First-principles data

La3PtCu (C2/m), (010) surface plane, 4.0 Å film by HSE06 (remark: doubtful: it includes the strain energy of another functional's geometry) => surface energy 0.87 J/m^2
TiIrPdCu (F-43m), (110) surface plane, 8.5 Å film by rev-vdW-DF2 (remark: doubtful: it includes the strain energy of another functional's geometry) => surface energy 2.15 J/m^2
VMo6 (R-3m), (0001) surface plane, 6.3 Å film by HISS (remark: doubtful: it includes the strain energy of another functional's geometry) => surface energy 3.72 J/m^2
CaBi2O6 (P-31m), (11-20) surface plane, 11.1 Å film by MACE-MPA-0 (machine-learned potential) => surface energy 0.82 J/m^2
BaGa4 (I4/mmm), (100) surface plane, 9.1 Å film by PET-MAD-S 1.6 (machine-learned potential) => surface energy 0.77 J/m^2
SrTiO3 (P21/m), (010) surface plane, 5.8 Å film by r2SCAN => surface energy 0.89 J/m^2
B2 USb, (110) surface plane, 13.0 Å film by r2SCAN => surface energy 0.64 J/m^2
Sc2Au3Ag (P4mm), (110) surface, 9.9 Å film by r2SCAN => surface energy 1.19 J/m^2
SrLaAuGe (F-43m), (110) surface plane, 5.3 Å film by BEEF-vdW (remark: doubtful: it includes the strain energy of another functional's geometry) => surface energy 0.62 J/m^2
Pu (Fddd), (010) surface, 9.7 Å film by r2SCAN+SOC (remark: doubtful: it includes the strain energy of another functional's geometry) => surface energy 1.92 J/m^2
L12 VRh3, (111) surface plane, 6.5 Å film by HSE06 (remark: doubtful: it includes the strain energy of another functional's geometry) => surface energy 2.63 J/m^2
NbPtPd4 (Cmmm), (100) surface plane, 3.9 Å film by r2SCAN => surface energy 1.97 J/m^2